Simulation summary

When SrAlH$_5$ in Pbcm is calculated with r²SCAN, the bulk-to-shear modulus ratio is 1.73, the longitudinal acoustic velocity is 5.39 km/s, the transverse sound velocity is 3.08 km/s, the average elastic wave velocity v$_m$ is 3.42 km/s, the θ$_D$ is 467 K and the minimal lattice thermal conductivity (k$_{min}$) is 1.4 W/mK.
When Ca$_2$ZrSnO$_6$ in R3 is calculated with r²SCAN, the bulk-to-shear modulus ratio is 1.97, the longitudinal acoustic velocity is 7.36 km/s, the transverse sound velocity is 4.05 km/s, the average elastic wave velocity v$_m$ is 4.52 km/s, the θ$_D$ is 573 K and the minimal lattice thermal conductivity (k$_{min}$) is 1.6 W/mK.
We ran r²SCAN on Ba$_3$Sb$_2$O$_6$ in P-1 and found that its bulk-to-shear modulus ratio is 2.19, its longitudinal acoustic velocity is 3.59 km/s, its transverse sound velocity is 1.91 km/s, its average elastic wave velocity v$_m$ is 2.14 km/s, its θ$_D$ is 233 K and its minimal lattice thermal conductivity (k$_{min}$) is 0.55 W/mK.
When alpha-AlF3 in R-3c is calculated with r²SCAN, the bulk-to-shear modulus ratio is 0.65, the longitudinal acoustic velocity is 6.50 km/s, the transverse sound velocity is 4.61 km/s, the average elastic wave velocity v$_m$ is 5.00 km/s, the θ$_D$ is 675 K and the minimal lattice thermal conductivity (k$_{min}$) is 1.8 W/mK.
We ran r2SCAN+rVV10 on Ho4Sb3 in I-43d (remark: metallic, and in good metals electrons carry most of the heat) and found that its bulk-to-shear modulus ratio is 2.14, its longitudinal acoustic velocity is 3.69 km/s, its transverse sound velocity is 1.98 km/s, its average elastic wave velocity v$_m$ is 2.21 km/s, its θ$_D$ is 220 K and its minimal lattice thermal conductivity (k$_{min}$) is 0.48 W/mK.
When BaAuScS$_3$ in P2$_1$/m is calculated with r²SCAN, the bulk-to-shear modulus ratio is 2.17, the longitudinal acoustic velocity is 4.06 km/s, the transverse sound velocity is 2.17 km/s, the average elastic wave velocity v$_m$ is 2.42 km/s, the θ$_D$ is 253 K and the minimal lattice thermal conductivity (k$_{min}$) is 0.57 W/mK.
When VNiPd in C2/m is calculated with r²SCAN (remark: metallic, and in good metals electrons carry most of the heat), the bulk-to-shear modulus ratio is 2.84, the longitudinal acoustic velocity is 5.58 km/s, the transverse sound velocity is 2.73 km/s, the average elastic wave velocity v$_m$ is 3.07 km/s, the θ$_D$ is 391 K and the minimal lattice thermal conductivity (k$_{min}$) is 1.1 W/mK.
When InCrCl$_6$ in C2 is calculated with r2SCAN+U+rVV10, the bulk-to-shear modulus ratio is 1.79, the longitudinal acoustic velocity is 3.28 km/s, the transverse sound velocity is 1.86 km/s, the average elastic wave velocity v$_m$ is 2.06 km/s, the θ$_D$ is 212 K and the minimal lattice thermal conductivity (k$_{min}$) is 0.46 W/mK.
We ran r²SCAN on Al$_2$(HPO$_3$)$_3$ in P6$_3$/m and found that its bulk-to-shear modulus ratio is 1.38, its longitudinal acoustic velocity is 5.44 km/s, its transverse sound velocity is 3.30 km/s, its average elastic wave velocity v$_m$ is 3.65 km/s, its θ$_D$ is 485 K and its minimal lattice thermal conductivity (k$_{min}$) is 1.3 W/mK.
We ran r²SCAN on HfRh7As2 in I4/mmm (remark: metallic, and in good metals electrons carry most of the heat) and found that its bulk-to-shear modulus ratio is 2.49, its longitudinal acoustic velocity is 5.44 km/s, its transverse sound velocity is 2.78 km/s, its average elastic wave velocity v$_m$ is 3.11 km/s, its θ$_D$ is 374 K and its minimal lattice thermal conductivity (k$_{min}$) is 0.99 W/mK.
When Sc$_2$O$_2$S in P-3m1 is calculated with r²SCAN, the bulk-to-shear modulus ratio is 1.86, the longitudinal acoustic velocity is 8.23 km/s, the transverse sound velocity is 4.61 km/s, the average elastic wave velocity v$_m$ is 5.13 km/s, the θ$_D$ is 641 K and the minimal lattice thermal conductivity (k$_{min}$) is 1.7 W/mK.
When CaCuSiO$_4$·H$_2$O in P2$_1$/c is calculated with r²SCAN, the bulk-to-shear modulus ratio is 1.95, the longitudinal acoustic velocity is 6.88 km/s, the transverse sound velocity is 3.79 km/s, the average elastic wave velocity v$_m$ is 4.23 km/s, the θ$_D$ is 575 K and the minimal lattice thermal conductivity (k$_{min}$) is 1.7 W/mK.